With r²SCAN, we obtain for Nb4Cu3 (P6/mmm) a formation energy from the elements of 0.01 eV per atom. Calculations on silicon ditelluride (I-42d) with r²SCAN yield a theoretical density of 4.53 g/cm³, an energy relative to competing phases of 7 meV/atom and an atomization energy per atom of 3.17 eV per atom. Experimentally, SiTe2 (CdI2 type, P-3m1) has a density of 4.39 g/cm³ (pycnometry). With r²SCAN, we obtain for TiNbC2 (R-3m) a calculated electronic band gap of 0.00 eV. With r²SCAN, we obtain for Fe3Ir4Ga (Im-3m) a formation energy from the elements of -0.28 eV per atom.